Simulation summary

## Σ17 (410)[001] symmetric tilt grain boundary in fcc Cu, tensile loading along the GB normal, 0 K, lateral cell constrained, 54 sites, minimum in-plane width 3.6 Å, GBs 12 Å apart, E_cut = 450 eV, strain referred to the clean bicrystal length
r2SCAN results
length of the most elongated Cu–Cu bond at the maximum stress: 4.19 Å
largest empty-sphere radius at the maximum stress, measured to nuclear centres: 2.2 Å
peak sideways sliding between neighbouring atoms at σ_max: 0.1 Å